Computed values

With r2SCAN+SOC, we obtain for Au<sub>2</sub>CuZn<sub>4</sub> (#166) a formation energy from the elements of -0.2 eV per atom.
Calculations on Hf2N2O (I4/mmm) with WC yield a formation energy from the elements of -2.5 eV per atom.
With LDA, we obtain for K<sub>2</sub>CdZrO<sub>4</sub> (#82) a formation energy from the elements of -2.3 eV per atom.
Calculations on ordered WGe<sub>0.5</sub>Si<sub>1.5</sub> (#123) with PET-OMAD-S (machine-learned potential) yield a formation energy from the elements of -0.3 eV per atom.
With vdW-DF3-opt1, we obtain for In<sub>3</sub>GaAl<sub>2</sub>P<sub>4</sub>As<sub>2</sub> (#8) (remark: doubtful: it includes the strain energy of another functional's geometry) a formation energy from the elements of -0.3 eV per atom.
Calculations on TiTaAl (P63/mmc) with PET-MAD-S 1.6 (machine-learned potential) yield a formation energy from the elements of -0.3 eV per atom.
With r2SCAN, we obtain for LaLu<sub>5</sub>WO<sub>12</sub> (#1) a formation energy from the elements of -3.6 eV per atom.
With WC, we obtain for W<sub>3</sub>TiC<sub>4</sub> (#187) (remark: doubtful: it includes the strain energy of another functional's geometry) a formation energy from the elements of -0.2 eV per atom.
With vdW-DF2, we obtain for V<sub>2</sub>MoRu (#225) a formation energy from the elements of -0.3 eV per atom.
With r2SCAN, we obtain for theta-Al<sub>2</sub>Cu (#140) a formation energy from the elements of -0.2 eV per atom. Experimentally, it has a formation enthalpy of -40.2 kJ/mol (θ).
Calculations on MgNi5 (Cmmm) with optB88-vdW (remark: doubtful: it includes the strain energy of another functional's geometry) yield a formation energy from the elements of -0.1 eV per atom.
Calculations on W3Cu2 (I4/mmm) with rVV10 yield a formation energy from the elements of 0.3 eV per atom.
With LDA, we obtain for Zr<sub>3</sub>Co<sub>4</sub>Ge<sub>4</sub> (#71) (remark: doubtful: it includes the strain energy of another functional's geometry) a formation energy from the elements of -0.7 eV per atom.
Calculations on SrPd2GeP (I4mm) with HSE06 yield a formation energy from the elements of -0.9 eV per atom.
With r2SCAN, we obtain for In<sub>5</sub>NAs<sub>4</sub> (#44) a formation energy from the elements of -0.2 eV per atom.
With r2SCAN+rVV10, we obtain for Na<sub>2</sub>CaPbCl<sub>6</sub> (#146) a formation energy from the elements of -2.1 eV per atom.
Calculations on Zn<sub>2</sub>Sn<sub>2</sub>S<sub>3</sub>Se (#8) with SevenNet-l3i5 (machine-learned potential) (remark: doubtful: it relaxed to a cell whose proportions differ from the given one's by over 8%) yield a formation energy from the elements of -0.5 eV per atom.
Calculations on NiPtBr<sub>6</sub> (#148) with PET-OMat-S (machine-learned potential) (remark: not the ground state) yield a formation energy from the elements of -0.4 eV per atom.
With SOGGA, we obtain for Ba<sub>3</sub>NiO<sub>4</sub> (#167) a formation energy from the elements of -2.2 eV per atom.
With PBEsol, we obtain for Rb<sub>4</sub>CdP<sub>2</sub> (#166) a formation energy from the elements of -0.3 eV per atom.
With PBEsol, we obtain for ZrNbW<sub>2</sub>N<sub>2</sub> (#38) a formation energy from the elements of -0.7 eV per atom.
Calculations on MgCdIn<sub>4</sub>O<sub>8</sub> (#216) with HSE06 (remark: doubtful: it includes the strain energy of another functional's geometry) yield a formation energy from the elements of -1.7 eV per atom.
Calculations on In6PN4Sb (P3m1) with PBEsol yield a formation energy from the elements of 0.1 eV per atom.
With BLYP, we obtain for ordered Hf<sub>0.75</sub>Zr<sub>0.25</sub>N (#47) a formation energy from the elements of -1.7 eV per atom.